First-principles data

[HSE06] a Ge vacancy near the interface of GeO2 on Ge(001), 5.1 Å into the Ge from interface 1, at a site bonded to 4 Ge (remark: one site in one model; this method missed its lab check): isotropic Ge-73 hyperfine coupling of the atom with the most spin (charge state -3) = -139.9 MHz